Calculated properties

- V2AlC (P63/mmc), Si on Al's site: r2SCAN magnetic moment of Si 0.0 μB, relaxation volume -3.3 Å³, shortest Si-V distance 2.68 Å, shortest Si-Al distance 2.90 Å